Formula	Symmetry	System	Method	Surface energy per unit area [J/m^2]
CaBi2Nb2O9	#36	(111)-oriented surface	r2SCAN+rVV10	1.1
AlVO3	#148	(01-12)-oriented surface	r2SCAN meta-GGA	1.5